DFT results

compound & case & theory & remark & result \\
\hline
PtAl2 on 6H-SiC(0001) & - & r²SCAN & - & interfacial energy 2.03 J/m2 \\
O in place of As at the interface of Al0.5Ga0.5As on GaAs(001) & 1.56×10¹⁴ per cm² & r²SCAN & - & E(As site, bulk GaAs) − E(main interface site) 1.10 eV; relative energy ΔE (substituting for As in GaAs atomic layer 7, main interface site = 0) 1.10 eV; energy on the As site in the third GaAs atomic layer relative to the main interface site 1.12 eV; total energy with the impurity replacing As in the first atomic layer of GaAs minus that with it at the main interface site 0.58 eV; E(As site, 2nd Al0.5Ga0.5As atomic layer) − E(main interface site) 0.00 eV; E(As site, bulk Al0.5Ga0.5As) − E(main interface site) 0.01 eV \\
Pmn21 AgCd2GaS4(010) on P-3m1 SrMg2As2(10-11) & - & r²SCAN+rVV10 with HSE06 band edges & - & Ev(AgCd2GaS4) - Ev(SrMg2As2) -0.89 eV; Ec(AgCd2GaS4) - Ec(SrMg2As2) -0.53 eV \\
Fm-3m YSe(100) on R-3m RbSmSe2(10-11) & - & r²SCAN+rVV10 & - & minimum distance across the interface d_min 2.89 angstrom; interfacial dipole shift 0.43 eV \\
TiP/Si (111) interface & - & r²SCAN with HSE06 band edges & this method failed its lab check & Ec − EF at the interface 0.40 eV; EF − Ev at the interface 0.72 eV \\
ZnSnAs2 (110) (I-42d) on top of CuGaTe2 (110) (I-42d) & - & r²SCAN+rVV10 & - & ideal work of separation 1.28 J/m2; closest atomic contact across the interface 2.34 angstrom; potential step due to the interface dipole 0.10 eV \\
P63/mmc WSe2(0001) on Immm Li2PdO2(011) & - & r²SCAN+rVV10 with HSE06 band edges & - & Ev(WSe2) - Ev(Li2PdO2) 0.15 eV; Ec(WSe2) - Ec(Li2PdO2) -1.68 eV \\
W on InP(001) & - & r²SCAN & - & interfacial energy 1.25 J/m2 \\
amorphous Tm0.6Al0.4O1.5 on GaN & - & r²SCAN with hybrid band edges & a learned potential made the glass; 4f levels left out & valence band discontinuity (barrier for holes from GaN into Tm0.6Al0.4O1.5) 1.258 eV \\
interfacial O occupying the As site at the Au(001)/GaAs(001) contact & 1.56×10¹⁴ cm⁻² & HSE06 & a coarse k-mesh; an idealized interface; the same calculation in r2SCAN failed its lab check on Si and Ge & change in electron barrier height upon doping -0.28 eV \\
Ni5Ge3 (100) (C2) on top of MoP (10-10) (P-6m2) & - & r²SCAN+rVV10 & - & work of separation W_sep 3.25 J/m2; minimum distance across the interface d_min 2.16 angstrom; contact potential difference (CPD) -0.57 eV \\
Pnma Ni2Ge(001) on P2/c ZnWO4(110) & - & r²SCAN+rVV10 & this method failed a lab check: work of separation & work of separation W_sep 1.41 J/m2 \\
Co (0001)/SrO (001) stack & - & r²SCAN+rVV10 & this method failed a lab check: a work of adhesion's change between two substrates & work of separation W_sep 1.00 J/m2; work of adhesion (lesser of the work of separation and twice the metal surface energy) 1.00 J/m2; equilibrium wetting angle θeq 127 degrees \\
I4/mmm ZrH2(101) on I4/mmm Sr3Ti2O7(001) & - & r²SCAN+rVV10 & - & minimum distance across the interface d_min 2.05 angstrom; interfacial dipole shift 2.46 eV \\
FeNi3 (100) (Pm-3m) on top of ZrO2 (001) (P4_2/nmc) & - & r²SCAN+rVV10 & this method failed a lab check: work of separation & work of separation W_sep 1.93 J/m2 \\
largely disordered AlIr on amorphous Al2O3 with 2 O/nm² between them & - & r²SCAN & a learned potential made the glass & work function of the separated electrode 4.880 eV; unrelaxed work of separation 3.401 J/m2 \\